At the ωB97X-D3(BJ) level, the gas-phase oxidative addition TaHCp2 + HI → TaH2Cp2I shows a Hirshfeld charge on the Ta in the product of 0.31 e.